Computed values

## Cu2BaS2 (space group Pnma)
r2SCAN meta-GGA results
calculated electronic band gap: 1.33 eV
experiment: band gap 2.3 eV (α)

## AuPd8Fe2, slab model of the (001) surface, thickness t ≈ 12 Å (ordered-cell indices), Cu substitution at the outermost Pd sites
GGA-PBEsol results
mean density of states in a window of roughly ±0.2 eV centred on EF: 0.684 states/eV per atom
spin polarization near the Fermi level: -51.06 %
highest spin moment of any atom: 3.353 μ_B

## platinum ditelluride (space group C2/m)
r2SCAN+D3(BJ) results
mean density of states in a window of roughly ±0.2 eV centred on EF: 0.244 states/eV per atom
average Fermi velocity: 5.317 10⁵ m/s

## LaTlSSe (space group R3m)
r2SCAN meta-GGA results
mh* (harmonic average over directions): 0.403 m0

## CdCa2SbBr3 (space group P4/mmm)
GGA-PBEsol results
reflectance at 589 nm: 24.75 %
index of refraction n for 589 nm light: 2.824
optical extinction coefficient at a wavelength of 589 nm: 0.624
index of refraction n for 193 nm light: 1.568
optical extinction coefficient at a wavelength of 193 nm: 1.390

## ScIn3Al3N7 (space group Cm)
r2SCAN meta-GGA results
mh* (harmonic average over directions): 0.971 m0

## Zr2AuAg (space group I4/mmm), (100) surface, 4.2 Å film
HISS results
calculated electronic band gap: 0.00 eV

## BiAg5Pd6 (space group Cmmm), (010) surface plane, 12.5 Å thick layer
r2SCAN meta-GGA results
surface energy σ: 1.27 J m⁻²

## Al3Fe2Si (space group Fd-3m), Pt atom occupying a Fe lattice site, 1 out of 8
optB88-vdW results
remark: doubtful: it includes the strain energy of another functional's geometry
substitutional energy: -0.57 eV

## BiIn3Ba (space group I4mm), (100) surface plane, 4.9 Å thick layer
PET-OMAD-S (machine-learned potential) results
remark: doubtful: the cells may differ in a second way, such as a distortion that only some of them made, so their differences needn't come from the stated change
surface energy σ: 0.42 J m⁻²

## Ga2SrB2O7 (space group Cmcm), N atom occupying an O lattice site (site 4 of 4), dopant: N, 3.57%
r2SCAN+D3(BJ)-ATM results
net spin magnetisation per cell: 1 μ_B
highest spin moment of any atom: 0.487 μ_B

## Pd4ScAs2 (space group P4_2/mnm), (001) surface plane, 8.0 Å thick layer
r2SCAN meta-GGA results
mean distance to the closest neighbouring atom: 2.515 Å
slab thickness d between the centres of the outermost atoms: 6.241 Å
shortest interatomic contact: 2.448 Å

## GaPtGe (space group F-43m), Cu atom occupying a Pt lattice site, 1 out of 8
HSE06 hybrid DFT results
mean density of states in a window of roughly ±0.4 eV centred on EF: 0.246 states/eV per atom

## manganese tetrachloride (space group C2/c)
DD-RSH-CAM results
calculated largest energy gap near the Fermi level: 1.876 eV
calculated E_gap (HOMO-LUMO): 1.876 eV
highest spin moment of any atom: 3.600 μ_B

## Hf6CN5 (space group R-3)
GGA-PBEsol results
mean density of states in a window of roughly ±0.4 eV centred on EF: 0.231 states/eV per atom

## Ti5Si2Bi (space group Fmmm), Al atom occupying a Si lattice site, 1 out of 8
DFT-LDA results
mean density of states in a window of roughly ±0.4 eV centred on EF: 1.106 states/eV per atom

## NiAsO4 (space group I4_1md)
r2SCAN meta-GGA results
formation energy: -1.18 eV per atom

## Zr4AuAg (space group P4/mmm), (101) surface, 12.5 Å film
MS-B86bl results
workfunction: 3.09 eV

## AcTlSe2 (space group R-3m), (10-10) surface, 13.0 Å film
HSE06 hybrid DFT results
calculated direct gap Eg,dir: 2.060 eV

## LaKSSe (space group R3m), (11-20) surface plane, 6.5 Å thick layer
r2SCAN meta-GGA results
electron affinity: 2.16 eV

## scheelite-type barium molybdate (space group I4_1/a), Ga atom occupying a Mo lattice site, dopant: Ga, 25%
r2SCAN meta-GGA results
net spin magnetisation per cell: 3 μ_B
highest spin moment of any atom: 0.661 μ_B

## Pd5CrTe (space group P4/mmm), neutral antisite Pd on the Te sublattice, periodic cell with 28 atoms
vdW-DF-cx results
remark: not the ground state
mean density of states in a window of roughly ±0.4 eV centred on EF: 0.925 states/eV per atom
spin polarization near the Fermi level: 53.88 %
net spin magnetisation per cell: 12.08 μ_B
highest spin moment of any atom: 3.089 μ_B

## IrAsTe (space group Pca2_1)
GGA-PBEsol results
bulk modulus K: 157 GPa

## RbLiHgF6 (space group P312), (11-20) surface, 5.4 Å film
HSE12s+SOC results
calculated direct gap Eg,dir: 1.587 eV